Calculated properties

We ran HISS on interstitial hydrogen near the interface between Al2O3 and Ge(001) (0.5 Å into the amorphous Al2O3 from interface 2, the lower (001) face of Ge against Al2O3, bonded to 1 O at charge +1, bonded to 1 O at charge -1) (remark: one site in one model; one charge is only metastable; the same calculation in HSE06 missed its lab check) and found that its (+1/0) charge transition level above the Ge VBM is 2.05 eV.

When a Ge dangling bond (backed by two Ge and one O) with added O near the interface of GeO2 on Ge(001) (0.8 Å into the Ge from interface 1) is calculated with TASK (remark: one site in one model; a metastable level in HSE06; a lower structure may be missing; the passivant also bonds to other atoms; includes a wider rearrangement of the stack; the same calculation in HSE06 missed its lab check), the (+1/0) charge transition level above the Ge VBM is 0.00 eV.